strontium diiodide (P42/mnm, No. 136) by DFT-r2SCAN => relative total energy ΔE of the fluorite-type phase 34 meV/atom
rutile manganese difluoride (P42/mnm, No. 136) by DFT-r2SCAN => relative total energy ΔE of the fluorite-type phase 34 meV/atom
rutile chromium(IV) oxide (P42/mnm, No. 136) by DFT-r2SCAN => relative total energy ΔE of the fluorite-type phase 263 meV/atom